Formula, Case, Theory, Remark, Molecular adsorption energy (negative if bound) [eV]
amorphous Ta2O5 with 4.7 OH per nm², "bis(ethylcyclopentadienyl)ruthenium adsorbed on a full inhibitor layer of butanethiol (bound by BuSH + OH* → C4H9S* + H2O; 3.1 per nm²), less one molecule per cell,, 1.27 nm² cell", rev-vdW-DF2//r2SCAN+rVV10, not checked against measurements; one patch of a glass that a learned potential made; the slab has a lower form, -1.25
bare (110) face of tungsten, "tetrakis(dimethylamido)hafnium adsorbed on a full inhibitor layer of methanesulfonic acid (bound by MeSO3H → CH3SO3* + ½ H2; 6.1 per nm²), less one molecule per cell,, surface cell area 1.48 nm²", rev-vdW-DF2//r2SCAN+rVV10, not checked against measurements; its electronic state is in doubt, -0.66